DFT results

At the r2SCAN+SOC level, the (111) surface of Mg3Ga in Pm-3m (5.0 Å film) shows a surface energy of 0.6 J/m^2.

At the AM05 level, the (010) face of monoclinic Ca3Pd2Sn3 intermetallic in C2/m (6.9 Å film) (remark: doubtful: it includes the strain energy of another functional's geometry) shows a surface energy of 1.2 J/m^2.

At the HSE level, a 2D sheet of monoclinic molybdenum tin sulfide MoSn4S10 in C2/m (2 layers) shows a max. atomic spin moment m_s of 1.430 μ_B.

According to PET-MAD-S 1.6 (machine-learned potential), the P(Ge) defect in hexagonal Sc2GeTe in P63/mmc (1 in 8) has an energy of substitution of -1.8 eV.